We ran rVV10 on Bi3SbSe4Cl4 (space group Cm) and found that its formation energy from the elements is -0.71 eV/atom.
When Ga7 N4 P3 (space group R3m) is calculated with DFT-PBEsol, the formation energy from the elements is -0.26 eV/atom.
We ran rVV10 on a sheet of CuAlTe2 (space group Pm) (1 layer) and found that its formation energy from the elements is -0.15 eV/atom.
When Ca2 Mg1 O3 (space group Immm) is calculated with r2SCAN+D3(BJ), the formation energy from the elements is -3.12 eV/atom.